Simulation summary

Within HSE06, a F_O-Lu_Hf pair in monoclinic HfO2 (charge -1, spin 1/2, on the O site with 3 Hf at a mean 2.08 Å, about C1 symmetry, nucleus: Hf with 7 O at 2.07 to 2.25 Å, 3.2 Å from the atom with the most spin) is found to have a ∫(ρ↑ − ρ↓) dV over the atom's Voronoi cell of 0.165 electrons, a local s-channel spin population (PAW-sphere projection) of 0.001 electrons, a l = 1 component of the spin population in the atom's PAW sphere of 0.003 electrons and a Nd↑ − Nd↓ in the atom's PAW sphere of 0.138 electrons.
Within DD-PBE0 on HSE06 geometries, Si on B's site next to a vacancy of B in h-BN [P63/mmc] (at the measured lattice, charge -1, spin 1/2, about C1 symmetry, nucleus: Si with 4 N at 1.64 to 1.92 Å, part of the defect, 4.01 Å from the atom with the most spin) is found to have a ∫(ρ↑ − ρ↓) dV over the atom's Voronoi cell of 0.002 electrons.
Zn on Si's site next to interstitial Ni in diamond cubic Si [Fd-3m] (charge -1, spin 1/2, about Cs symmetry, nucleus: Si with 1 Ni at 2.30 Å and 4 Si at 2.35 to 2.45 Å, 2.3 Å from the atom with the most spin) was studied in DD-PBE0 on HSE06 geometries, where its ∫(ρ↑ − ρ↓) dV over the atom's Voronoi cell equals 0.057 electrons.
Within r2SCAN on HSE06 geometries, F on O's site next to Y on Zr's site in monoclinic ZrO2 [P21/c] (charge -1, spin 1/2, on the O site with 3 Zr at a mean 2.09 Å, about C1 symmetry, nucleus: Y with 6 O at 2.16 to 2.34 Å and 1 F at 2.24 Å, part of the defect, 4.24 Å from the atom with the most spin) is found to have a ∫(ρ↑ − ρ↓) dV over the atom's Voronoi cell of 0.000 electrons.
Within PBEsol on HSE06 geometries, a F_O-H_i pair in hafnon (HfSiO4) (charge -1, spin 1/2, about C1 symmetry, nucleus: F with 1 Si at 1.98 Å, 1 H at 2.03 Å and 2 Hf at 2.25 to 2.26 Å, part of the defect, 2.26 Å from the atom with the most spin) (remark: this charge is never the stable one) is found to have a ∫(ρ↑ − ρ↓) dV over the atom's Voronoi cell of 0.029 electrons.
Within DD-PBE0 on HSE06 geometries, a Pt_In center in cubic InP [F-43m, #216] (charge +1, spin 1, about Cs symmetry, nucleus: P with 1 Pt at 2.32 Å and 3 In at 2.61 to 2.64 Å, 2.32 Å from the atom with the most spin) (remark: the ground state is unsure) is found to have a ∫(ρ↑ − ρ↓) dV over the atom's Voronoi cell of 0.104 electrons.
A vacancy of Ge next to interstitial F in diamond-cubic Ge [Fd-3m] (at the measured lattice, charge -1, spin 1, about Cs symmetry, nucleus: Ge with 4 Ge at 2.45 to 2.48 Å, 6.68 Å from the atom with the most spin, mean of 2 alike) was studied in HSE06 (remark: the ground state is unsure; probably depends on the cell's size), where its ∫(ρ↑ − ρ↓) dV over the atom's Voronoi cell equals 0.024 electrons, its local s-channel spin population (PAW-sphere projection) equals 0.004 electrons, its l = 1 component of the spin population in the atom's PAW sphere equals 0.009 electrons and its Nd↑ − Nd↓ in the atom's PAW sphere equals 0.001 electrons.
Within DD-PBE0 on HSE06 geometries, interstitial Ir in alpha-Al2O3 [R-3c] (charge 0, spin 1/2, about C1 symmetry, nucleus: Al with 5 O at 1.80 to 2.02 Å, 2.4 Å from the atom with the most spin) (remark: this charge is never the stable one) is found to have a ∫(ρ↑ − ρ↓) dV over the atom's Voronoi cell of -0.010 electrons.
An Ir_Si center in 4H-SiC (4H polytype, charge -2, spin 3/2, on the hexagonal site of Si, about C3v symmetry, nucleus: C with 4 Si at 1.87 to 1.90 Å, 4.8 Å from the atom with the most spin, mean of 3 alike) was studied in r2SCAN on HSE06 geometries, where its ∫(ρ↑ − ρ↓) dV over the atom's Voronoi cell equals 0.011 electrons.
An Os_Ti center in rutile TiO2 [P42/mnm, #136] (charge +2, spin 1, about C2h symmetry, nucleus: Ti with 6 O at 1.92 to 2.01 Å, 3.6 Å from the atom with the most spin, mean of 2 alike) was studied in PBEsol on HSE06 geometries, where its ∫(ρ↑ − ρ↓) dV over the atom's Voronoi cell equals 0.020 electrons.
A vacancy of Y next to interstitial H in cubic Y2O3 [Ia-3] (charge -1, spin 1/2, on the Y site with 6 O at a mean 2.28 Å, about C1 symmetry, nucleus: Y with 6 O at 2.19 to 2.31 Å, 2.29 Å from the atom with the most spin) was studied in r2SCAN on HSE06 geometries (remark: this charge is never the stable one), where its ∫(ρ↑ − ρ↓) dV over the atom's Voronoi cell equals -0.012 electrons.
Within HSE06, an Ir_Si center in α-quartz SiO2 (charge -2, spin 1/2, about C1 symmetry, nucleus: Si with 4 O at 1.58 to 1.64 Å, 3.04 Å from the atom with the most spin) is found to have a ∫(ρ↑ − ρ↓) dV over the atom's Voronoi cell of 0.001 electrons and a Nd↑ − Nd↓ in the atom's PAW sphere of 0.002 electrons.
Within r2SCAN on HSE06 geometries, a Be_C-Va_C pair in cubic diamond (C) (charge +1, spin 1/2, about Cs symmetry, nucleus: C with 3 C at 1.50 to 1.51 Å, 4.1 Å from the atom with the most spin) (remark: may not be the lowest state of this charge) is found to have a ∫(ρ↑ − ρ↓) dV over the atom's Voronoi cell of 0.266 electrons.
Within DD-PBE0 on HSE06 geometries, an Al_La-O_i pair in A-type La2O3 (charge +1, spin 1/2, about C1 symmetry, nucleus: La with 7 O at 2.34 to 2.82 Å, 5.02 Å from the atom with the most spin) is found to have a ∫(ρ↑ − ρ↓) dV over the atom's Voronoi cell of 0.002 electrons.
A C_O-Ga_Hf pair in HfZrO4 [Pc, #7] (polar orthorhombic phase, Hf and Zr in alternate (001) planes, charge 0, spin 1/2, on the O site with 2 Hf and 1 Zr at a mean 2.11 Å, about C1 symmetry, nucleus: Hf with 7 O at 2.09 to 2.29 Å, 3.06 Å from the atom with the most spin) was studied in HSE06 (remark: this charge is never the stable one), where its ∫(ρ↑ − ρ↓) dV over the atom's Voronoi cell equals 0.008 electrons, its local s-channel spin population (PAW-sphere projection) equals 0.001 electrons, its l = 1 component of the spin population in the atom's PAW sphere equals 0.001 electrons and its Nd↑ − Nd↓ in the atom's PAW sphere equals 0.008 electrons.
Within PBEsol on HSE06 geometries, a Co_Si center in zinc-blende SiGe (an ordered alloy, charge -2, spin 3/2, about Td symmetry, nucleus: Si with 4 Ge at 2.39 to 2.41 Å, 3.92 Å from the atom with the most spin, mean of 12 alike) is found to have a ∫(ρ↑ − ρ↓) dV over the atom's Voronoi cell of 0.026 electrons.